HSE12s predicts that a sheet of ordered WS1.5Te0.5 (C2/m) (2 layers thick) has a calculated minimum vertical band gap of 1.902 eV.
PBEsol+D3(BJ) gives the point defect S_Te (next to 4 Hg) in CdHgSeTe (P-4m2) (substituted fraction x = 1/8) an energy of substitution of -0.56 eV.
SevenNet-l3i5 (machine-learned potential) gives Ti4ZnGa11 (P4mm) a stiffness matrix element C44 of 21.69 GPa and a ν (Hill average) of 0.386.
DFT-PBEsol predicts that the point defect In_Zn in SrPtZn (P6_3/mmc) (substituted fraction x = 1/8) has an energy of substitution of 0.14 eV.
HISS predicts that YInSe3 (R3m) has a calculated minimum vertical band gap of 1.889 eV.
DFT (r2SCAN) gives the (001) face of Mg3WN3 (Cmcm) (thickness t = 8.9 Å) a calculated energy gap of 0.00 eV.
DFT (LDA) predicts that the (11-20) surface of InGeTe2 (R-3m) (4.3 Å film) (remark: doubtful: it includes the strain energy of another functional's geometry) has a surface energy σ of 0.36 J/m².
DFT (r2SCAN) predicts that the neutral point defect V_Pt (next to 8 Pt and 4 Ti) in TiPt6Ga (P4/mmm) (simulation box of 32 atoms) has a mean radial displacement of the defect's first coordination shell (positive outward) of -0.067 angstrom and a maximum change in position of a host atom of 0.071 angstrom.
PET-OMAD-S (machine-learned potential) predicts that the (100) face of Rb5H3Cl2 (C2/m) (thickness t = 18.7 Å) has a surface energy σ of 0.23 J/m².
HSE06+D3 gives As2OSeS (C2/m) an electron effective mass of 0.39 mₑ.
rMGGAC predicts that the (110) face of half-Heusler MgPdSb (F-43m) (thickness t = 19.9 Å) has an E_vac − E_F of 4.42 eV.
PET-MAD-S 1.6 (machine-learned potential) gives Ca3ZnN (Pm-3m) a compression modulus of 46 GPa.
DFT-PBEsol predicts that a (100) film of Hf2In5 (thickness of about 10 Å, with substitution of the outermost In by Mg) has a mean distance to the closest neighbouring atom of 2.960 angstrom, an out-of-plane distance between the outermost atoms of 9.478 angstrom and a distance from a substituent to the closest unsubstituted atom of the slab of 2.847 angstrom.
DFT (r2SCAN) predicts that the neutral point defect V_Hf (4-fold site) in Hf5Sb3 (Fmmm) (simulation box of 32 atoms) has a mean radial displacement of the defect's first coordination shell (positive outward) of -0.175 angstrom and a maximum change in position of a host atom of 0.181 angstrom.
DFT (LDA) gives the neutral point defect Te_Ga (site 1 of 2) in ordered In0.625Ga0.375Te (I4/mmm) (vs. pure elements, 32 atoms/cell) (remark: doubtful: it includes the strain energy of another functional's geometry) a defect formation energy of 0.20 eV.
rev-vdW-DF2 predicts that the point defect Ti_Sc (6-fold site) in Sc5InAl2 (I4/mcm) (substituted fraction x = 1/20) has a density of states N(E) averaged over approximately E_F ± 0.4 eV of 1.101 states/eV per atom.
hybrid DFT (HSE06) predicts that La2Nb25C27 (R-3m) (two widely spaced dopants) has a density of states N(E) averaged over approximately E_F ± 0.4 eV of 0.287 states/eV per atom.
PET-OMat-S (machine-learned potential) predicts that the (110) face of Y2CoAl (P4/mmm) (thickness t = 7.2 Å) has a surface energy σ of 1.13 J/m².
DFT (r2SCAN) predicts that the (101) face of TiZn (P4/mmm) (thickness t = 18.0 Å) has a surface energy σ of 1.95 J/m².
DFT-PBEsol gives Sc3GeN (P4/mbm) a density of states N(E) averaged over approximately E_F ± 0.2 eV of 0.729 states/eV per atom, a shear modulus (VRH average) of 76.67 GPa, a Hill-averaged Young's modulus of 190.5 GPa, a stiffness matrix element C11 of 226.6 GPa, a stiffness matrix element C12 of 76.00 GPa and a stiffness matrix element C13 of 70.52 GPa.
DFT-PBEsol predicts that the (010) surface of Ag2HgGeSe3Te (Cm) (12.6 Å film) has a calculated energy gap of 0.56 eV.
TM gives the (11-20) face of RuIr3 (R-3m) (thickness t = 8.1 Å) (remark: doubtful: it includes the strain energy of another functional's geometry) a surface energy σ of 3.62 J/m².
DFT (LDA) predicts that the (10-10) surface of VMoSi (P-62m) (5.7 Å film) has an E_vac − E_F of 5.18 eV.
DFT-PBEsol predicts that SrPbBaBN3 (I4/mmm) (remark: doubtful: the gap is so narrow that the bands may be crossed or inverted) has a calculated energy gap of 0.11 eV.
HSE06+BSE gives LaAlTaNbO8 (P2) (remark: doubtful) a binding energy E_b of the lowest-energy direct exciton of 0.882 eV, a lowest bright exciton energy of 4.486 eV and a real part of the complex refractive index at 589 nm with excitonic effects of 2.228.
DFT (r2SCAN) gives MgAuP (P3m1) a unit-cell parameter a of 4.137 angstrom and a c-axis length of 8.150 angstrom.
HSEsol gives Ga substituting for Al (12-fold site) in CaRhAl5 (P4/mmm) (1 in 20) (remark: doubtful) a density of states N(E) averaged over approximately E_F ± 0.4 eV of 0.292 states/eV per atom.
DFT (r2SCAN) gives a neutral V-on-Ni antisite (site 3 of 3) in V3Ni5 (Pbam) (32-atom cell) a mean radial displacement of the defect's first coordination shell (positive outward) of 0.034 angstrom and a maximum change in position of a host atom of 0.123 angstrom.
DFT-PBEsol predicts that Fe3Ni4Al (I4/mmm) has a crystallographic density D_x of 8.133 g/cc, a mean distance to the closest neighbouring atom of 2.470 angstrom and an average distance between Al and its 12 nearest neighbours of 2.500 angstrom.
DFT (r2SCAN) predicts that Ca2Sn2Se3S (I4/mmm) has a crystallographic density D_x of 4.655 g/cc, a mean distance to the closest neighbouring atom of 2.942 angstrom, a unit-cell parameter a of 5.937 angstrom, a c-axis length of 11.87 angstrom, an average distance between S and its 6 nearest neighbours of 2.945 angstrom and an average distance between Se and its 6 nearest neighbours of 2.976 angstrom.
DFT (r2SCAN) gives the (100) face of ordered Hg0.6Zn0.4Te (Imm2) (thickness t = 6.7 Å) an ionization potential (IP) of 5.24 eV.
OFR2 gives the (11-20) face of BaNi2Si (P6_3/mmc) (thickness t = 10.0 Å) (remark: doubtful) a density of states N(E) averaged over approximately E_F ± 0.2 eV of 0.739 states/eV per atom.